According to PBEsol, the (11-20) surface of Ag2PdSn (space group P3m1) (4.6 Å film) has an average nearest-neighbour interatomic distance of 2.688 Å, a slab thickness between the outermost nuclei of 3.630 Å and a shortest interatomic distance d$_{min}$ of 2.630 Å.